{"formula": "PbBi12O20 sillenite", "case": "(110) surface", "xc": "DFT-r2SCAN", "γ_surf [J m⁻²]": 0.56}
{"formula": "Cu7Al", "sg": "Fm-3m, no. 225", "case": "(110) surface", "xc": "DFT-r2SCAN", "γ_surf [J m⁻²]": 1.80}
{"formula": "BaPr2Te2F4", "sg": "I4/mmm, no. 139", "case": "(001) surface", "xc": "DFT-r2SCAN", "γ_surf [J m⁻²]": 0.11}
{"formula": "(ClF2)(AsF6)", "sg": "C2/c", "case": "(010) surface", "xc": "r2SCAN+rVV10", "γ_surf [J m⁻²]": 0.20}